Simulation summary

Task: estimate the r2SCAN+rVV10 result for the reaction La* + 3 F* + CH3CN(g) → La vacancy + LaF3(CH3CN)(g) at a top La atom (originally bonded to 9 F) on LaF3(0001) (1.33 nm² supercell) (remark: not checked against measurements).
Answer: overall reaction energy per atom removed 5.41 eV

Task: estimate the ωB97M-V//r2SCAN+rVV10 result for the reaction Y* + 3 F* + 3 CH3OH(g) → Y vacancy + Y(OCH3)3(g) + 3 HF(g) at a top Y atom (originally bonded to 8 F) on YF3(010) (1.66 nm² cell) (remark: r2SCAN+rVV10 missed its lab check on which materials etch).
Answer: overall reaction energy per atom removed 8.39 eV